DFT results

At the r²SCAN+SOC level, Ta_Sr in SrHgPb (space group Cmc2_1, no. 36) (1 in 8) (remark: doubtful: it includes the strain energy of another functional's geometry) shows a substitution energy of 5.24 eV. According to DFT-r2SCAN, Ge_Si in Hf5Si3 (space group P6_3/mcm, no. 193) (1 in 18) has a substitution energy of 0.12 eV. According to PET-OMat-S (machine-learned potential), Nb_Ta in TiTaCo2Al4 (space group Pmm2, no. 25) (1 in 4) has a substitution energy of -0.21 eV. According to DFT-r2SCAN, a vanadium-on-W substitution (next to 8 W) in NbW3Mo2 (space group P4/mmm, no. 123) (1 in 12) has a substitution energy of -0.33 eV. According to PET-OMAD-S (machine-learned potential), Ca substituting for Y (18-fold site) in YPd3AuB (space group P6/mmm) (1 in 6) has a substitution energy of 0.40 eV. At the PET-OMat-S (machine-learned potential) level, Si_Ga (site 4 of 6) in Ga3P2As (space group P3m1, no. 156) (1 in 18) shows a substitution energy of 1.01 eV. At the DFT-HSE06 level, P_N in In3Ga3N2As4 (space group Cm, no. 8) (1 in 6) shows a substitution energy of -1.03 eV. According to DFT-HSE06, Sb substituting for P in Y4PSe2S (space group P2/m) (1 in 4) has a substitution energy of 1.83 eV.